Calculated properties

Li2GeWO6 [P4/m] by PBEsol -> cell parameter a 5.162 Å, c 3.787 Å, D_calc 6.028 g/cm3, ⟨d_NN⟩ 1.976 Å
MgHgSeTe [R3m], -4.5% strain applied along the [1-100] axis by PBEsol -> atomic volume 30 Å^3/atom